Simulation summary

Compound	Symmetry	System	Functional	Remark	Result
low-cristobalite SiO2(101) with surface fluorine at an areal density of 4.9 nm⁻²	-	C atom (bonded to 3 H and N; one of 2 alike) of intact adsorbed HNMe2, surface concentration Γ = 0.61 nm⁻²	PBEsol ΔSCF on r2SCAN+rVV10 geometries	not checked against measurements	core-level C 1s binding-energy shift (relative to C bonded to 3 H and N in gaseous HNMe2) 0.88 eV
bare Si0.5Ge0.5(100), with buckled dimers (p(2×2))	-	C atom (bonded to H and 2 C; one of 3 alike) of intact adsorbed pyridine, coverage 0.82 per nm²	HSE06 ΔSCF on r2SCAN+rVV10 geometries	not checked against measurements; one random arrangement of the alloy; less sure, as electrons probably drifted into a level that the hole pulls down	core-level C 1s binding-energy shift (relative to C bonded to H and 2 C in gaseous pyridine, 1.39 and 1.39 Å from its heavy neighbours) -0.16 eV
C	Fd-3m	B on C's site, charge -1, atom: C with 3 C at 1.53 Å and 1 B at 1.58 Å, 1.6 Å from the defect	PBEsol ΔSCF on r2SCAN geometries	such values missed their lab check	EB(C 1s) − EB(C 1s, perfect crystal) -2.16 eV
Si(100)-(2×1), with one NH2 and one H on each dimer, and every NH2 on the same side of the row	-	C atom (in C2H4O2; bonded to 3 H and C) of reacted acetic acid (inserted into a surface Si-Si bond), coverage 0.85 per nm²	PBEsol ΔSCF on r2SCAN+rVV10 geometries	not checked against measurements; other products may be lower	ΔBE(C 1s) vs. C bonded to 3 H and C in AcOH(g) -2.27 eV
bare Ru(0001)	-	C atom (in C4H11OSi; bonded to 3 H and C) of reacted SiMe3(OEt) (split into C4H11OSi (on Ru) and CH3 (on Ru)), coverage 0.99 per nm²	r2SCAN ΔSCF on r2SCAN+rVV10 geometries	not checked against measurements; other products may be lower; the hole is probably overscreened in this small cell; a charge-transfer final state, so the main line may lie higher	core-level C 1s binding-energy shift (relative to C bonded to 3 H and C in gaseous SiMe3(OEt), after adding the adsorbate-free surface's work function) -0.59 eV; final-state (screening) part of the C 1s shift (relative to C bonded to 3 H and C in gaseous SiMe3(OEt), after adding the adsorbate-free surface's work function) -1.73 eV
β-gallium oxide	C2/m	nearest-neighbor C_O–F_O pair, charge +1, on the O site with 3 Ga at 1.84 to 1.94 Å, atom: C with 1 O at 1.62 Å and 3 Ga at 1.93 to 1.95 Å, part of the defect	r2SCAN ΔSCF	such values missed their lab check; less sure, as charge may have moved towards the hole	C 1s core-level binding energy shift relative to interstitial C in charge state +4 -7.81 eV; final-state component of the C 1s CLS (vs. C_i with q = +4) -0.90 eV
clean monoclinic HfO2(-111) slab	-	C atom (in C5HF6O2; bonded to 3 F and C; C-F 1.32 to 1.38 Å, C-C 1.53 Å) of reacted hexafluoroacetylacetone (enol) (split into C5HF6O2 (on Hf) and H (on O)), surface concentration Γ = 0.76 nm⁻²	r2SCAN ΔSCF on r2SCAN+rVV10 geometries	not checked against measurements; other products may be lower; less sure, as electrons probably drifted into a level that the hole pulls down	C 1s photoelectron binding-energy shift ΔEb measured from the C of a free hexafluoroacetylacetone (Hhfac) molecule that is bonded to 3 F and C at heavy-atom distances of 1.34, 1.34, 1.34 and 1.52 Å -0.96 eV; final-state (screening) part of the C 1s shift (relative to C bonded to 3 F and C in gaseous Hhfac, 1.34, 1.34, 1.34 and 1.52 Å from its heavy neighbours) -1.34 eV
bare (110)-oriented molybdenum surface	-	C atom (in C2H5; bonded to 2 H and C, and to 3 Mo of the surface) of reacted GaEt3 (split into C4H10Ga (on Mo) and C2H5 (on Mo)), surface concentration Γ = 0.89 nm⁻²	PBEsol ΔSCF on r2SCAN+rVV10 geometries	not checked against measurements; other products may be lower	core-level C 1s binding-energy shift (relative to C bonded to 2 H, C and Ga in gaseous GaEt3, after adding the adsorbate-free surface's work function) -0.14 eV
bare (111)-oriented copper surface	-	C atom (in C6H15InN; bonded to 2 H and 2 C) of reacted (3-dimethylaminopropyl)dimethylindium (split into C6H15InN (on Cu) and CH3 (on Cu)), surface concentration Γ = 1.14 nm⁻²	PBEsol ΔSCF on r2SCAN+rVV10 geometries	not checked against measurements; other products may be lower	core-level C 1s binding-energy shift (relative to C bonded to 2 H and 2 C in gaseous InMe2(dmp), after adding the adsorbate-free surface's work function) -0.85 eV
4H-silicon carbide	-	P_C defect, 4H polytype, charge +1, on the C site with 4 Si at 1.89 Å, atom: C with 4 Si at 1.86 to 1.90 Å, 3.2 Å from the defect	r2SCAN ΔSCF	such values missed their lab check	C 1s XPS chemical shift vs. the equivalent site in the defect-free crystal 0.46 eV; C 1s XPS chemical shift vs. the mean of all carbon sites in the defect-free crystal 0.43 eV; C 1s initial-state CLS vs. the equivalent site in defect-free bulk 0.48 eV; core-hole screening component of the carbon 1s XPS chemical shift vs. the same crystallographic site in the defect-free crystal -0.02 eV
OH-terminated m-ZrO2(-111) (4.5 bridging OH nm⁻²)	-	C atom (in C9H17N2Zr; bonded to 3 H and N; one of 4 alike) of the adsorbed product of the step O-H* + ZrCp(NMe2)3 → O-Zr(C5H5)(NMe2)2* + HNMe2, surface concentration Γ = 0.75 nm⁻²	PBEsol ΔSCF on r2SCAN+rVV10 geometries	not checked against measurements; the product may have lower forms	C 1s binding energy shift with respect to C bound to 3 H and one N in gas-phase CpZr(NMe2)3 -0.90 eV
(0001) face of beta-Si3N4 bearing 6.0 NH2 and 6.0 NH species per square nanometre	-	C atom (in C4H11NSi; bonded to H, N and C) of the adsorbed product of the step N-SiH2(NEt2)* + H → N-SiH2(NEtCHMe)* + H2 (earlier: SiH2(NEt2)2 binds at N-H and loses NEt2 as HNEt2), surface concentration Γ = 0.67 nm⁻²	r2SCAN ΔSCF on r2SCAN+rVV10 geometries	not checked against measurements; the product may have lower forms; about the mean of a spin-split line	core-level C 1s binding-energy shift (relative to C bonded to 2 H, N and C in gaseous SiH2(NEt2)2) -2.07 eV; initial-state part of the C 1s shift (relative to C bonded to 2 H, N and C in gaseous SiH2(NEt2)2) -0.77 eV; final-state (screening) part of the C 1s shift (relative to C bonded to 2 H, N and C in gaseous SiH2(NEt2)2) -1.30 eV
Ir(111), with a quarter layer of O in fcc hollows (2×2)	-	C atom (bonded to H and 2 C; C-C 1.38 to 1.48 Å) of intact adsorbed MgCp2, coverage 0.98 per nm²	PBEsol ΔSCF on r2SCAN+rVV10 geometries	not checked against measurements; partly dissociated, with a bond stretched by over 18%	core-level C 1s binding-energy shift (relative to C bonded to H, 2 C and Mg in gaseous MgCp2, after adding the adsorbate-free surface's work function) -0.53 eV
pristine (010) facet of Pnma NiSi (smallest lattice constant b)	-	C atom (bonded to 3 H and C) of intact adsorbed acetic acid, surface concentration Γ = 0.89 nm⁻²	PBEsol ΔSCF on r2SCAN+rVV10 geometries	not checked against measurements; the thin slab distorts; the surface is metastable, as it has a lower form; at best metastable, as a reacted form is lower	ΔBE(C 1s) vs. C bonded to 3 H and C in AcOH(g) after adding Φ of the adsorbate-free surface -2.09 eV
a-Al2O3 (7.2 OH/nm²)	-	C atom (in C2H6In; bonded to 3 H and In; one of 2 alike) of reacted InMe3 (split into C2H6In (on O) and CH3 (on Al)), surface concentration Γ = 0.90 nm⁻²	r2SCAN ΔSCF on r2SCAN+rVV10 geometries	not checked against measurements; one small patch, and a learned potential made the glass; the surface is metastable, as it has a lower form; other products may be lower	C 1s core-level shift (CLS) referenced to C with 3 H and one In as bonded neighbors in the free TMIn molecule -0.84 eV; initial-state part of the C 1s shift (relative to C bonded to 3 H and In in gaseous InMe3) 0.03 eV; final-state (screening) part of the C 1s shift (relative to C bonded to 3 H and In in gaseous InMe3) -0.87 eV
bare (110)-oriented tungsten surface	-	C atom (in CH3Ga; bonded to 3 H and Ga) of reacted GaMe3 (split into CH3Ga (on W) and 2 × CH3 (on W)), surface concentration Γ = 0.88 nm⁻²	RPBE ΔSCF on r2SCAN+rVV10 geometries	not checked against measurements; other products may be lower	C 1s core-level shift (CLS) referenced to C with 3 H and one Ga as bonded neighbors in the free TMGa molecule, corrected by adding the work function of the adsorbate-free surface -1.17 eV
bare (111)-oriented rhodium surface	-	C atom (bonded to 3 H and Al) of intact adsorbed AlMe2(OiPr), surface concentration Γ = 1.01 nm⁻²	RPBE ΔSCF on r2SCAN+rVV10 geometries	not checked against measurements; partly dissociated, with a bond stretched by over 18%; at best metastable, as a reacted form is lower	C 1s core-level shift vs. C bonded to 3 H and Al in gaseous AlMe2(OiPr) (adsorbate-free surface work function added) -1.28 eV
bare amorphous InGaZnO4 substrate	-	C atom (bonded to 3 H and C; C-C 1.53 Å; 0.6 Å above the adsorbate-free surface's top heavy atom) of intact adsorbed GaEt3, surface concentration Γ = 0.86 nm⁻²	r2SCAN ΔSCF on r2SCAN+rVV10 geometries	not checked against measurements; one small patch, and a learned potential made the glass; partly dissociated, with a bond stretched by over 18%; at best metastable, as a reacted form is lower	ΔEB(C 1s) relative to C bound to 3 H and C in the free Ga(C2H5)3 molecule -0.31 eV; initial-state part of the C 1s shift (relative to C bonded to 3 H and C in gaseous GaEt3) 0.88 eV; final-state (screening) part of the C 1s shift (relative to C bonded to 3 H and C in gaseous GaEt3) -1.19 eV
bare (0001)-oriented cobalt surface	-	C atom (bonded to 3 H and C) of intact adsorbed MeCHO, surface concentration Γ = 1.19 nm⁻²	r2SCAN ΔSCF on r2SCAN+rVV10 geometries	not checked against measurements	core-level C 1s binding-energy shift (relative to C bonded to 3 H and C in gaseous MeCHO, after adding the adsorbate-free surface's work function) -1.94 eV; initial-state part of the C 1s shift (relative to C bonded to 3 H and C in gaseous MeCHO, after adding the adsorbate-free surface's work function) 0.66 eV; final-state (screening) part of the C 1s shift (relative to C bonded to 3 H and C in gaseous MeCHO, after adding the adsorbate-free surface's work function) -2.60 eV
clean AlN(10-10) slab	-	C atom (in C4H12NSi; bonded to 3 H and N; one of 2 alike) of reacted SiMe2(NMe2)2 (split into C4H12NSi (on Al and N) and C2H6N (on Al)), surface concentration Γ = 1.08 nm⁻²	PBEsol ΔSCF on r2SCAN+rVV10 geometries	not checked against measurements; other products may be lower	C 1s binding energy shift relative to C bonded to 3 H and one N in gas-phase SiMe2(NMe2)2 -0.12 eV
pristine (001) facet of C54-type TiSi2	-	C atom (bonded to H and 2 C, and to Ti of the surface) of intact adsorbed pyridine, surface concentration Γ = 0.64 nm⁻²	r2SCAN ΔSCF on r2SCAN+rVV10 geometries	not checked against measurements; the thin slab distorts; the surface is metastable, as it has a lower form	core-level C 1s binding-energy shift (relative to C bonded to H and 2 C in gaseous pyridine, 1.39 and 1.39 Å from its heavy neighbours, after adding the adsorbate-free surface's work function) -2.96 eV; initial-state part of the C 1s shift (relative to C bonded to H and 2 C in gaseous pyridine, 1.39 and 1.39 Å from its heavy neighbours, after adding the adsorbate-free surface's work function) 0.27 eV; final-state (screening) part of the C 1s shift (relative to C bonded to H and 2 C in gaseous pyridine, 1.39 and 1.39 Å from its heavy neighbours, after adding the adsorbate-free surface's work function) -3.23 eV
SiO2 on 4H-SiC(11-20)	-	C atom (bonded to 4 Si at 1.75 to 1.93 Å; 1.7 Å from the defect's centre; 2.3 Å into the 4H-SiC from the interface) at a Si dangling bond (backed by three C) (charge +1; 1.1 Å into the 4H-SiC from the interface) in a stack	PBEsol ΔSCF on HSE06 geometries	atoms' shifts narrowly missed their lab check; one small model of the interface	EB(C 1s, with defect) − EB(C 1s, same atom without defect) 1.06 eV; C 1s chemical shift due to initial-state effects, relative to the same atom in the defect-free system 1.18 eV; final-state contribution to the C 1s core-level shift relative to the same atom without the defect -0.12 eV